First-principles data

Q: What does DFT-r2SCAN give for a TiPdSi(110) slab [Pnma] (film thickness 8.0 Å)?
A: The workfunction is 4.06 eV.

Q: What does SOGGA give for a thin (11-20)-oriented layer of RbTeF6 (~8 Å thick, indexed on the ordered crystal's axes, outermost F replaced by Br)?
A: The workfunction is 6.75 eV.